Computed values

crystal, space group, functional, superconducting temperature by isotropic Eliashberg theory [K]
HfTi2TaN4, P-3m1, isotropic Eliashberg theory in r2SCAN, 3.9